Ir2NiCu2Al5 in Amm2, (010) surface, 8.3 Å film by HISS => work function Φ 4.86 eV
(010)-oriented Au3 Pd4 Sn2 surface in C2/m, no. 12, 6.2 Å thick layer by WC => work function Φ 4.72 eV
(110)-oriented Al1 Ir1 Li1 Ta1 surface in F-43m, no. 216, 6.5 Å thick layer by EV93 => work function Φ 3.42 eV
As1 P1, substitutional Si on the As site in a sheet, 1/24 substitution by r²SCAN => work function Φ 5.13 eV
(010)-oriented Cr1 Ir2 Rh1 surface in Ama2, no. 40, 9.3 Å thick layer by PBEsol => work function Φ 5.18 eV
(100)-oriented La1 Ni1 Rh1 Si2 surface in P4/nmm, no. 129, 8.2 Å thick layer by HSE06 => work function Φ 3.97 eV
(100)-oriented Ca1 Ge1 Rh1 Si2 surface in I4mm, no. 107, 8.3 Å thick layer by BLYP => work function Φ 3.67 eV
Nb2CuC in P63/mmc, (11-20) surface, 4.7 Å film by PBEsol => work function Φ 3.73 eV
(101)-oriented Nb3 Pd2 surface in I4/mmm, no. 139, 5.5 Å thick layer by r²SCAN => work function Φ 4.26 eV
(110)-oriented Mo1 Ti5 surface in P-1, no. 2, 10.5 Å thick layer by HSEsol => work function Φ 3.96 eV
Ca3InGa, (001) film, about 8 Å thick ({110} on the underlying tetragonal axes), with Ba for the outermost Ca by r²SCAN => work function Φ 2.38 eV
Ca1 Y3, slab cut parallel to the (0001) plane, ~11 Å thick ({0001} of the parent hexagonal lattice), outermost Ca replaced by Sr by PBEsol => work function Φ 3.13 eV